Computed values

[DFT (PBEsol)] ZnTe2O5 [Pbcn]: bulk elastic modulus = 68 GPa
[HSE06@PBE] wurtzite CdS [P63mc]: calculated energy band gap = 2.0 eV [expt.: band gap = 2.42 eV (hexagonal)]